DFT results

Within r²SCAN, the (110) surface of Fe5Co in Cmmm (ending in half a plane of Fe over Fe, Fe and Co) is found to have a perpendicular relaxation of the outermost iron atoms away from the slab's central plane of -0.16 Å.

Within r²SCAN, a wurtzite copper hydride(11-20) slab (CuH-terminated, with CuH beneath) is found to have a perpendicular relaxation of the outermost copper atoms away from the slab's central plane of -0.33 Å and a perpendicular relaxation of the outermost hydrogen atoms away from the slab's central plane of 0.18 Å.

The (001) surface of Ba5As4 in Cmce (ending in 2 Ba over As) was studied in r2SCAN+rVV10, where its perpendicular relaxation of the outermost barium atoms away from the slab's central plane equals -0.20 Å.

Within r²SCAN, an Y7Au2Te2(100) slab in Imm2, no. 44 (Y7Au2Te2-terminated, with Y7Au2Te2 beneath) is found to have a perpendicular relaxation of the outermost gold atoms away from the slab's central plane of -0.20 Å.

a La3BiO6(21-34) slab in R-3, no. 148 (LaO2-terminated, with La beneath) was studied in r²SCAN, where its perpendicular relaxation of the outermost lanthanum atoms away from the slab's central plane equals -0.16 Å.

Within r²SCAN, a ScAg4(121) slab in I4/m, no. 87 (ScAg4-terminated, with ScAg4 beneath) is found to have a perpendicular relaxation of the outermost silver atoms away from the slab's central plane of 0.00 Å and a perpendicular relaxation of the outermost scandium atoms away from the slab's central plane of -0.03 Å.

Within r²SCAN, a lanthanum copper oxytelluride(102) slab in P4/nmm, no. 129 (CuO-terminated, with Te beneath) is found to have a perpendicular relaxation of the outermost copper atoms away from the slab's central plane of -0.81 Å and a perpendicular relaxation of the outermost oxygen atoms away from the slab's central plane of -0.17 Å.

a CsI4(001) slab in P2_1/c, no. 14 (CsI-terminated, with I beneath) was studied in r2SCAN+rVV10, where its perpendicular relaxation of the outermost iodine atoms away from the slab's central plane equals 0.10 Å and its perpendicular relaxation of the outermost cesium atoms away from the slab's central plane equals -0.22 Å.

an In3CrF6(01-12) slab in R-3, no. 148 (In-terminated, with F beneath) was studied in r2SCAN+U, where its perpendicular relaxation of the outermost indium atoms away from the slab's central plane equals -0.35 Å.

a CuGaAl4Se8(103) slab in P-42m, no. 111 (terminated by a half-occupied layer of CuGa, with 2 Se beneath) was studied in r²SCAN, where its perpendicular relaxation of the outermost copper atoms away from the slab's central plane equals -0.99 Å and its perpendicular relaxation of the outermost gallium atoms away from the slab's central plane equals -0.16 Å.

Within r2SCAN+rVV10, a Ba2YGaTe5(100) slab in Cmc2_1, no. 36 (Ba2YGaTe5-terminated, with Ba2YGaTe5 beneath) is found to have a perpendicular relaxation of the outermost barium atoms away from the slab's central plane of -0.13 Å, a perpendicular relaxation of the outermost yttrium atoms away from the slab's central plane of -0.47 Å and a perpendicular relaxation of the outermost gallium atoms away from the slab's central plane of -0.58 Å.

The (001) surface of Bi2O2(SO4) in C2/c (ending in Bi over O) was studied in r²SCAN, where its perpendicular relaxation of the outermost bismuth atoms away from the slab's central plane equals -0.27 Å.

The (110) surface of CoPd2Te2 in Ibam (ending in Pd over Te) was studied in r²SCAN, where its perpendicular relaxation of the outermost palladium atoms away from the slab's central plane equals -0.23 Å.

Within r2SCAN+rVV10, the (010) surface of MgCdTe2 in Amm2 (ending in half a plane of CdTe over MgTe) is found to have a perpendicular relaxation of the outermost tellurium atoms away from the slab's central plane of -0.01 Å and a perpendicular relaxation of the outermost cadmium atoms away from the slab's central plane of -0.49 Å.

a La6P5F(001) slab in C2/m, no. 12 (terminated by a half-occupied layer of P2F, with 3 La beneath) was studied in r2SCAN+rVV10, where its perpendicular relaxation of the outermost phosphorus atoms away from the slab's central plane equals -0.25 Å and its perpendicular relaxation of the outermost fluorine atoms away from the slab's central plane equals -0.85 Å.

a delafossite cuprous chromite(01-15) slab (terminated by a half-occupied layer of Cu, with CrO2 beneath) was studied in r2SCAN+U, where its perpendicular relaxation of the outermost copper atoms away from the slab's central plane equals -0.67 Å.

The (10-11) surface of BaZn2F6 in P-31m (ending in F over F and Zn) was studied in r²SCAN, where its perpendicular relaxation of the outermost fluorine atoms away from the slab's central plane equals -0.06 Å.

Within r²SCAN, a Pd8Ge(301) slab in I4/mmm, no. 139 (Pd8Ge-terminated, with Pd8Ge beneath) is found to have a perpendicular relaxation of the outermost palladium atoms away from the slab's central plane of 0.00 Å and a perpendicular relaxation of the outermost germanium atoms away from the slab's central plane of -0.20 Å.

a BaNi2Al5(103) slab in Immm, no. 71 (Ni-terminated, with BaAl5 beneath) was studied in r²SCAN, where its perpendicular relaxation of the outermost nickel atoms away from the slab's central plane equals -0.41 Å.

a pyrochlore ytterbium ruthenate(100) slab (terminated by a half-occupied layer of Yb2Ru2, with O beneath) was studied in r²SCAN, where its perpendicular relaxation of the outermost ytterbium atoms away from the slab's central plane equals -0.42 Å and its perpendicular relaxation of the outermost ruthenium atoms away from the slab's central plane equals -0.91 Å.

a Sr2MgReO6(31-1) slab in C2/m, no. 12 (O-terminated, with O beneath) was studied in r²SCAN, where its perpendicular relaxation of the outermost oxygen atoms away from the slab's central plane equals -0.17 Å.

an AgZn2GaSe4(101) slab in I-42m, no. 121 (terminated by a half-occupied layer of Ag, with Se beneath) was studied in r²SCAN, where its perpendicular relaxation of the outermost silver atoms away from the slab's central plane equals -0.83 Å.

an YAl3C3(0001) slab in P6_3/mmc, no. 194 (terminated by a half-occupied layer of Y, with C beneath) was studied in r²SCAN, where its perpendicular relaxation of the outermost yttrium atoms away from the slab's central plane equals -0.38 Å.

Within r²SCAN, the (001) surface of Sr2Rh4PtB4 in Fmmm (ending in half a plane of Rh over Sr) is found to have a perpendicular relaxation of the outermost rhodium atoms away from the slab's central plane of -0.17 Å.

The (110) surface of TaNb4Mo5 in P4/mmm (ending in TaNb4Mo5 over TaNb4Mo5) was studied in r²SCAN, where its perpendicular relaxation of the outermost molybdenum atoms away from the slab's central plane equals -0.05 Å, its perpendicular relaxation of the outermost tantalum atoms away from the slab's central plane equals -0.09 Å and its perpendicular relaxation of the outermost niobium atoms away from the slab's central plane equals -0.04 Å.

Within r²SCAN, an oP10-iron tetraboride(100) slab (terminated by a half-occupied layer of B, with B beneath) is found to have a perpendicular relaxation of the outermost boron atoms away from the slab's central plane of -0.19 Å.

Within r²SCAN, a K2Ca(SO4)2·H2O(010) slab in P2_1/m, no. 11 (K-terminated, with 2 O beneath) is found to have a perpendicular relaxation of the outermost potassium atoms away from the slab's central plane of -0.18 Å.

The (100) surface of BiSb3S6 in P21/m (ending in Sb over 2 S, Sb and S) was studied in r2SCAN+rVV10, where its perpendicular relaxation of the outermost antimony atoms away from the slab's central plane equals -0.10 Å.

a B1 yttrium nitride(210) slab (YN-terminated, with YN beneath) was studied in r²SCAN, where its perpendicular relaxation of the outermost yttrium atoms away from the slab's central plane equals -0.11 Å and its perpendicular relaxation of the outermost nitrogen atoms away from the slab's central plane equals -0.17 Å.

a D019 Fe3Sn(0001) slab (Fe3Sn-terminated, with Fe3Sn beneath) was studied in r²SCAN, where its perpendicular relaxation of the outermost iron atoms away from the slab's central plane equals -0.10 Å and its perpendicular relaxation of the outermost tin atoms away from the slab's central plane equals 0.34 Å.

a Pt3Ga(001) slab in I4/mcm, no. 140 (terminated by a half-occupied layer of Pt, with PtGa beneath) was studied in r²SCAN, where its perpendicular relaxation of the outermost platinum atoms away from the slab's central plane equals -0.32 Å.

an AlSiP3(001) slab in Pnma, no. 62 (terminated by 2 P, with P beneath) was studied in r²SCAN, where its perpendicular relaxation of the outermost phosphorus atoms away from the slab's central plane equals 0.14 Å.